Simulation summary

crystal & space group & case & method & remark & result \\
\hline
wurtzite BeO & P63mc & Au on Be's site & HSE06 & - & zero-phonon line for electron capture in charge state 0 6.19 eV; reorganization energy for electron capture by the q = 0 defect 1.25 eV; mean phonon energy ħω for electron capture at q = 0 95 meV; S (Huang–Rhys, lower bound) for e⁻ capture at q = 0 13.1; classical electron capture barrier ΔE_b (initial charge 0) 4.91 eV; PL peak position for radiative electron capture by the 0 charge state 4.95 eV \\
CuAu-ordered GaAlAs₂ & P4̄m2, No. 115 & interstitial boron (Bᵢ), an ordered alloy & DD-RSH-CAM & a lower state may be missing; a charge may not be stable; this method missed its lab check on levels & zero-phonon line (ZPL) for hole capture at q = 0 1.35 eV; structural relaxation energy after a defect of charge 0 captures a hole 0.84 eV \\
zinc-blende ZnS & F4̄3m, No. 216 & substitutional zirconium on the zinc site (Zr_Zn) & DD-RSH-CAM & - & zero-phonon line (ZPL) for hole capture at q = +1 2.12 eV; structural relaxation energy after a defect of charge +1 captures a hole 0.40 eV; average vibrational quantum for hole capture by a center of charge +1 39 meV; lower bound on the HR factor for hole capture at charge +1 10.4; classical NMP hole-capture barrier (initial charge state +1) 1.81 eV; PL peak position for radiative hole capture by the +1 charge state 1.71 eV \\
c-BAs & - & interstitial platinum (Ptᵢ) & r2SCAN with HSE06 band edges & a lower state may be missing & zero-phonon line for electron capture in charge state +1 1.48 eV \\
rhombohedral LaAlO3 & R-3c & Zr on La's site & DD-RSH-CAM & this method missed its lab check on levels & zero-phonon line (ZPL) for hole capture at q = 0 5.06 eV; structural relaxation energy after a defect of charge 0 captures a hole 1.22 eV; average vibrational quantum for hole capture by a center of charge 0 63 meV; classical NMP hole-capture barrier (initial charge state 0) 3.03 eV; PL peak position for radiative hole capture by the 0 charge state 3.85 eV; spectral width of the emission at T = 300 K (h⁺ capture, initial q = 0) 0.71 eV \\
Si₂CN₄ & Aea2, No. 41 & substitutional selenium on the nitrogen site (Se_N), on the 8b site with 1 C neighbours at a mean 1.21 Å & HSE06 & this method missed its lab check on levels & zero-phonon line for electron capture in charge state +1 3.21 eV; reorganization energy for electron capture by the q = +1 defect 1.56 eV; mean phonon energy ħω for electron capture at q = +1 103 meV; S (Huang–Rhys, lower bound) for e⁻ capture at q = +1 15.1; classical electron capture barrier ΔE_b (initial charge +1) 0.44 eV; PL peak position for radiative electron capture by the +1 charge state 1.65 eV \\
Al₇BN₈ & Cm, No. 8 & substitutional tungsten on the boron site (W_B), an ordered alloy & r2SCAN with HSE06 band edges & - & zero-phonon line for electron capture in charge state +2 3.02 eV; reorganization energy for electron capture by the q = +2 defect 0.76 eV; mean phonon energy ħω for electron capture at q = +2 96 meV; S (Huang–Rhys, lower bound) for e⁻ capture at q = +2 7.9; classical electron capture barrier ΔE_b (initial charge +2) 1.69 eV; luminescence band width at 300 K for capture of an electron by the defect with charge +2 0.65 eV \\
cubic La2O3 & Ia-3 & Nb on La's site, on the 24d site with 6 O neighbours at a mean 2.45 Å & DD-RSH-CAM & a charge may not be stable & zero-phonon line (ZPL) for hole capture at q = +1 4.81 eV; structural relaxation energy after a defect of charge +1 captures a hole 1.35 eV; average vibrational quantum for hole capture by a center of charge +1 69 meV; lower bound on the HR factor for hole capture at charge +1 19.5; classical NMP hole-capture barrier (initial charge state +1) 2.22 eV; PL peak position for radiative hole capture by the +1 charge state 3.46 eV \\
2H-MoTe₂ & P6₃/mmc, No. 194 & substitutional calcium on the molybdenum site (Ca_Mo) & HSE06 & - & zero-phonon line (ZPL) for hole capture at q = -2 0.81 eV; structural relaxation energy after a defect of charge -2 captures a hole 0.04 eV; PL peak position for radiative hole capture by the -2 charge state 0.77 eV; spectral width of the emission at T = 300 K (h⁺ capture, initial q = -2) 0.11 eV \\
cubic Sc₂O₃ & - & substitutional iridium on the scandium site (Ir_Sc), on the 8a site with 6 O neighbours at a mean 2.12 Å & DD-RSH-CAM & - & zero-phonon line for electron capture in charge state +1 4.18 eV; reorganization energy for electron capture by the q = +1 defect 1.04 eV; mean phonon energy ħω for electron capture at q = +1 81 meV; S (Huang–Rhys, lower bound) for e⁻ capture at q = +1 12.8; classical electron capture barrier ΔE_b (initial charge +1) 2.37 eV; PL peak position for radiative electron capture by the +1 charge state 3.14 eV \\
InAl7N8 & Cm & Sc on Al's site, an ordered alloy, on the 2a site with 4 N neighbours at a mean 1.91 Å & DD-RSH-CAM & - & zero-phonon line for electron capture in charge state +1 4.83 eV; reorganization energy for electron capture by the q = +1 defect 0.63 eV; mean phonon energy ħω for electron capture at q = +1 69 meV; S (Huang–Rhys, lower bound) for e⁻ capture at q = +1 9.1; classical electron capture barrier ΔE_b (initial charge +1) 7.01 eV; PL peak position for radiative electron capture by the +1 charge state 4.20 eV \\
Ge₄Se₃S & P1̄, No. 2 & interstitial tungsten (Wᵢ), an ordered alloy & r2SCAN+rVV10 with HSE06 band edges & a lower state may be missing; a charge may not be stable & zero-phonon line for electron capture in charge state +1 0.83 eV \\
Al₄Sb₃As & P4̄3m, No. 215 & substitutional iodine on the antimony site (I_Sb), an ordered alloy & r2SCAN+rVV10 with HSE06 band edges & a charge may not be stable & zero-phonon line (ZPL) for hole capture at q = +1 1.15 eV; structural relaxation energy after a defect of charge +1 captures a hole 0.55 eV; average vibrational quantum for hole capture by a center of charge +1 18 meV; lower bound on the HR factor for hole capture at charge +1 29.6; classical NMP hole-capture barrier (initial charge state +1) 0.17 eV; spectral width of the emission at T = 300 K (h⁺ capture, initial q = +1) 0.40 eV \\
normal spinel MgAl₂O₄ & - & interstitial tantalum (Taᵢ) & DD-RSH-CAM & a lower state may be missing; this method missed its lab check on levels & zero-phonon line (ZPL) for hole capture at q = +3 4.97 eV; structural relaxation energy after a defect of charge +3 captures a hole 1.47 eV; average vibrational quantum for hole capture by a center of charge +3 93 meV; lower bound on the HR factor for hole capture at charge +3 15.9; classical NMP hole-capture barrier (initial charge state +3) 2.09 eV; PL peak position for radiative hole capture by the +3 charge state 3.50 eV \\
Mg₃CdTe₄ & P4̄3m, No. 215 & interstitial ruthenium (Ruᵢ), an ordered alloy & r2SCAN+rVV10 with HSE06 band edges & a lower state may be missing & zero-phonon line (ZPL) for hole capture at q = 0 1.56 eV; structural relaxation energy after a defect of charge 0 captures a hole 0.51 eV; spectral width of the emission at T = 300 K (h⁺ capture, initial q = 0) 0.39 eV \\
HfZrO₄ & Cmmm, No. 65 & substitutional potassium on the zirconium site (K_Zr) & r2SCAN with HSE06 band edges + a polaron self-interaction correction & - & zero-phonon line for electron capture in charge state -2 4.20 eV; reorganization energy for electron capture by the q = -2 defect 1.44 eV; mean phonon energy ħω for electron capture at q = -2 52 meV; S (Huang–Rhys, lower bound) for e⁻ capture at q = -2 27.9; classical electron capture barrier ΔE_b (initial charge -2) 1.32 eV; luminescence band width at 300 K for capture of an electron by the defect with charge -2 0.74 eV \\
Al₂SbAs & P4̄m2, No. 115 & substitutional tungsten on the aluminum site (W_Al), an ordered alloy & HSE06 & - & zero-phonon line (ZPL) for hole capture at q = 0 0.76 eV; structural relaxation energy after a defect of charge 0 captures a hole 0.22 eV; average vibrational quantum for hole capture by a center of charge 0 26 meV; lower bound on the HR factor for hole capture at charge 0 8.2; classical NMP hole-capture barrier (initial charge state 0) 0.34 eV; PL peak position for radiative hole capture by the 0 charge state 0.54 eV \\
MgZnSe₂ & P4̄m2, No. 115 & interstitial molybdenum (Moᵢ), an ordered alloy & DD-RSH-CAM & a lower state may be missing; this method missed its lab check on levels & zero-phonon line (ZPL) for hole capture at q = +1 2.11 eV; structural relaxation energy after a defect of charge +1 captures a hole 0.33 eV; average vibrational quantum for hole capture by a center of charge +1 29 meV; lower bound on the HR factor for hole capture at charge +1 11.6; classical NMP hole-capture barrier (initial charge state +1) 2.37 eV; PL peak position for radiative hole capture by the +1 charge state 1.78 eV \\
ordered Mg$_{0.5}$Zn$_{0.5}$O & Pmc2$_{1}$ & K-for-Zn substitution, ordered phase of the alloy & DD-RSH-CAM & this method missed its lab check on levels & zero-phonon line for electron capture in charge state 0 3.20 eV; reorganization energy for electron capture by the q = 0 defect 1.27 eV; mean phonon energy ħω for electron capture at q = 0 52 meV; S (Huang–Rhys, lower bound) for e⁻ capture at q = 0 24.5; classical electron capture barrier ΔE_b (initial charge 0) 0.73 eV; PL peak position for radiative electron capture by the 0 charge state 1.93 eV \\
MgZn₇Se₈ & F4̄3m, No. 216 & substitutional phosphorus on the selenium site (P_Se), an ordered alloy, on the 16e site with 3 Zn + 1 Mg neighbours at a mean 2.47 Å & HSE06 & a lower state may be missing; not checked against measurements & zero-phonon line for electron capture in charge state 0 1.81 eV; reorganization energy for electron capture by the q = 0 defect 0.43 eV; mean phonon energy ħω for electron capture at q = 0 33 meV; S (Huang–Rhys, lower bound) for e⁻ capture at q = 0 13.0; classical electron capture barrier ΔE_b (initial charge 0) 1.12 eV; PL peak position for radiative electron capture by the 0 charge state 1.38 eV \\
Zn4SeS3 & P-43m & Bi on S's site, an ordered alloy & HSE06 & not checked against measurements & zero-phonon line (ZPL) for hole capture at q = -1 1.63 eV; structural relaxation energy after a defect of charge -1 captures a hole 0.43 eV; average vibrational quantum for hole capture by a center of charge -1 25 meV; lower bound on the HR factor for hole capture at charge -1 17.6; classical NMP hole-capture barrier (initial charge state -1) 0.82 eV; PL peak position for radiative hole capture by the -1 charge state 1.19 eV \\
PbZrO₃ & Pbam, No. 55 & substitutional nitrogen on the oxygen site (N_O), on the 4f site with 2 Zr neighbours at a mean 2.05 Å & r2SCAN with HSE06 band edges & this method missed its lab check on levels & zero-phonon line for electron capture in charge state 0 2.90 eV; reorganization energy for electron capture by the q = 0 defect 0.84 eV; mean phonon energy ħω for electron capture at q = 0 44 meV; S (Huang–Rhys, lower bound) for e⁻ capture at q = 0 18.9; classical electron capture barrier ΔE_b (initial charge 0) 1.27 eV; luminescence band width at 300 K for capture of an electron by the defect with charge 0 0.54 eV \\